r2SCAN gives Ta on Ru's site at the top of the slip by 1/3[-12-10] on (10-10) in Ru (space group P63/mmc) a Bader charge of Ta (on the site nearest the fault plane) of 1.41 e, a distance from Ta to its nearest atom (on the site nearest the fault plane) of 2.55 Å, a Bader charge of Ta (far from the fault) of 1.40 e, a distance from Ta to its nearest atom (far from the fault) of 2.672 Å and a relaxation volume (far from the fault) of 4.2 Å³. r2SCAN on r2SCAN+rVV10 geometries gives a surface Ta atom (bonded to 5 N, and to C of the adsorbate; 0.5 Å below the adsorbate-free surface's top heavy atom) beside reacted acetic acid (split into C2H3O (on Ta) and OH (on Ta)) on clean cubic TaN(100) in a distorted geometry (adsorbate coverage of 0.65 per nm²) (remark: the thin slab distorts; the surface is metastable, as it has a lower form; other products may be lower) a Bader charge of Ta (ground state) of 1.84 e and a Bader charge of Ta (with the core hole, counting its charge) of 1.33 e.